Simulation summary

When the reaction Si2H6(g) → Si2H5* + H* (dissociative adsorption) at two neighbouring atoms of a step's edge (bare Si and bare Si) on otherwise H-covered Si(001)-2×1 with unrebonded SB steps (4.73 nm² cell) is calculated with r²SCAN+rVV10, the Si-Si internuclear distance across the new bond in the optimized product structure is 2.35 Å and the H–Si distance for the bond formed in the reaction, in the product is 1.50 Å.